Computed values

Crystal, Space group, Functional, Electronic DOS at the Fermi energy [per eV per atom]
Sn2GaRh4Y, R-3m, r2SCAN meta-GGA, 0.53
InHo2, P6_3/mmc, r2SCAN meta-GGA, 0.91